According to r²SCAN, tetragonal In₈NiY₂ (space group #123) has a G-modulus of 30.3 GPa, an E of 79.1 GPa, a transverse contraction ratio of 0.31, a ρ_calc of 7.57 g/cm³, an inverse volume compressibility of 67.9 GPa and a universal anisotropy index A^U of 0.22.